Simulation summary

formula	space group	case	functional	remark	energy relative to the P-3m1 order with 25% unlike pairs [meV/atom]
PtSSe	P-3m1	P-3m1 chemical order, 12% hetero-pairs	r²SCAN	doubtful: it includes the strain energy of another functional's geometry	-2.701
ZrMoN2	Pmma	-	optB88-vdW	doubtful: it includes the strain energy of another functional's geometry	-65.33
HfZr3N4	P-6m2	-	LDA	doubtful: it includes the strain energy of another functional's geometry	0.075
Hf2SSe3	P3m1	-	MACE-MPA-0+D3(BJ) (machine-learned potential)	-	-0.134
NbMoN2	Pnnm	-	PBEsol	doubtful: it includes the strain energy of another functional's geometry	-16.74